Simulation summary

Crystal; Symmetry; System; Theory; Result
trigonal La3Rh9B2Ge; P-3m1; -; HSE12s; density of electronic states g(E) within roughly 0.4 eV on either side of the Fermi level 0.431 states/eV per atom
orthorhombic W4NbMoGe4Si8; Amm2; -; r2SCAN meta-GGA; "density of electronic states g(E) within roughly 0.4 eV on either side of the Fermi level 0.218 states/eV per atom; energy relative to the composition-weighted average of W2MoGe2Si4 and W2NbGe2Si4 in their Fmm2 forms 1.778 meV/atom"
tetragonal Ti5Ru4Ga; P4/mmm; V_Ru^0 defect (site 1 of 2), calculated in a cell of 40 atoms; DFT (PBEsol); density of electronic states g(E) within roughly 0.4 eV on either side of the Fermi level 0.549 states/eV per atom
body-centered tetragonal In; -; Nb_In defect, 1 of 32 replaced; r2SCAN+D3(BJ)-ATM; density of electronic states g(E) within roughly 0.4 eV on either side of the Fermi level 0.439 states/eV per atom
tetragonal W3Mo5; P4mm; H_i^0 defect, calculated in a cell of 32 atoms; r2SCAN meta-GGA; density of electronic states g(E) within roughly 0.4 eV on either side of the Fermi level 0.566 states/eV per atom
orthorhombic ZrVNi; Amm2; -; r2SCAN meta-GGA; density of electronic states g(E) within roughly 0.4 eV on either side of the Fermi level 1.105 states/eV per atom
rhombohedral V7Mo; R-3m; Fe_Mo defect, 1 of 4 replaced; HSE06 hybrid DFT; density of electronic states g(E) within roughly 0.4 eV on either side of the Fermi level 0.926 states/eV per atom
Pt2Pd7; P-62m; neutral Pt-on-Pd antisite (11-fold site), 27-atom cell; HSE06 hybrid DFT; density of electronic states g(E) within roughly 0.4 eV on either side of the Fermi level 1.239 states/eV per atom
B2 PdAl; Pm-3m; Hf_Pd defect, Hf doping level: 12.5%; DFT-LDA; density of electronic states g(E) within roughly 0.4 eV on either side of the Fermi level 0.323 states/eV per atom
CoNi3Al4; Cmmm; Zn substituting for Al, 12.5% Zn; HSE06 hybrid DFT; "density of electronic states g(E) within roughly 0.4 eV on either side of the Fermi level 0.235 states/eV per atom; spin polarization around the Fermi energy 3.94 %; cell spin magnetic moment 3.631 Bohr magnetons; largest atomic spin magnetic moment 1.445 Bohr magnetons"
Y4SbAsSe2; P2/m; -; DFT (PBEsol); density of electronic states g(E) within roughly 0.4 eV on either side of the Fermi level 0.339 states/eV per atom
cubic perovskite SrFeO3; Pm-3m; Zr substituting for Sr, 12.5% Zr; DFT (PBEsol); "density of electronic states g(E) within roughly 0.4 eV on either side of the Fermi level 0.321 states/eV per atom; cell spin magnetic moment 26.29 Bohr magnetons; largest atomic spin magnetic moment 2.665 Bohr magnetons"